DFT results

Crystal & System & Method & Remark & pre-reactive complex energy relative to the separated reactants (free molecule and empty glass) [eV] \\
\hline
a-SiCN:H with 39 at.% H (modeled as Si₃₆N₂₂C₂₈H₅₄) & reaction Si-H + H2S → Si-SH + H2 of one molecule with one Si-H bond, local environment of one 1.5 Å bond selected for an energetically low transition state: target Si linked to 2 H, 1 N and 1 C, outgoing H to 1 Si & rev-vdW-DF2 on r2SCAN+rVV10 geometries & not checked against measurements; the glass is a bond-switching model & -0.44 \\
amorphous organosilicate dielectric (SiCOH) averaging 0.67 methyl groups per silicon atom (simulated as Si₂₇C₁₈O₄₅H₅₄) & reaction Si-O + H2O → Si-OH + H-O of one molecule with one Si-O bond, one representative site, d(Si–O) = 1.62 Å, ∠Si–O–Si = 150°, attacked Si bound to 3 O + 1 C, leaving O to 2 Si & r2SCAN on r2SCAN+rVV10 geometries & not checked against measurements; the glass is a bond-switching model & -0.16 \\
BPSG (Si₂₈B₆P₄O₇₅ model, Si:B:P = 14:3:2) & reaction P-O + H2 → P-H + H-O of one molecule with one P-O bond, at a single typical bond 1.56 Å long, where the attacked phosphorus has 4 P–O bonds and the leaving oxygen has 1 O–P and 1 O–Si bonds 143° apart & r2SCAN on r2SCAN+rVV10 geometries & not checked against measurements; the glass is a bond-switching model & 0.38 \\
phosphosilicate glass (PSG) with P:Si = 1:8 (Si₃₂P₄O₇₄ model) & reaction P=O + HF → P(F)-OH of one molecule with one P=O bond, at one 1.45 Å bond picked for a low product, with the attacked P bonded to 4 O, and the double bond's O to 1 P & r2SCAN+rVV10 & not checked against measurements; the glass is a bond-switching model & -0.73 \\
carbon-doped oxide (SiCOH) with one CH3 for every three Si (amorphous Si₃₀C₁₀O₅₅H₃₀ model) & reaction Si-O + H2O → Si-OH + H-O of one molecule with one Si-O bond, attack at the Si of one SiO4 unit, 1.6 Å bond taken as typical, leaving O shared by 2 Si with a bridging angle of 164° & r2SCAN on r2SCAN+rVV10 geometries & not checked against measurements; the glass is a bond-switching model & -0.23 \\
amorphous Si₄₄N₆₂H₂₆ (a model of SiN:H at 20 at.% H concentration) & reaction Si-H + NH3 → Si-NH2 + H2 of one molecule with one Si-H bond, one typical 1.46 Å Si–H bond, bonded neighbours: 1 H and 3 N for the target Si, 1 Si for the outgoing H & r2SCAN on r2SCAN+rVV10 geometries & not checked against measurements; the glass is a bond-switching model & -0.52 \\
amorphous SiOCN containing 11 atomic percent hydrogen (modeled as Si₄₀O₄₀N₁₈C₁₀H₁₄) & reaction Si-O + H2 → Si-H + H-O of one molecule with one Si-O bond, at one 1.68 Å bond picked for a low transition state, with the attacked Si bonded to 2 O, 1 N and 1 C, and the leaving O to 2 Si at an angle of 153° to the bond & r2SCAN on r2SCAN+rVV10 geometries & not checked against measurements; the glass is a bond-switching model & -0.03 \\